Simulation summary

Formula	System	Functional	Remark	Reaction energy (each species adsorbed separately) [eV]
bimolecular surface reaction of Al(CH₃)₃ and RuF₅ adsorbates to Al(CH₃)₃F and RuF₄ adsorbates on the (0001) face of ruthenium	-	RPBE//rev-vdW-DF2	this method puts whole depositions too far uphill; a bond is so stretched that an adsorbate may be little more than its pieces; a pose with a barely broken bond is lower	-1.71
the reaction NH* → H* + N* on Mo(110) precovered with 7.1 NH per nm²	1.12 nm² cell	r²SCAN+rVV10//rev-vdW-DF2	not checked against measurements; the layer rearranges into a higher form than its reference, and a lower one may exist; the layer has a lower arrangement that the search missed; the search may have missed a lower arrangement of the layer	-0.37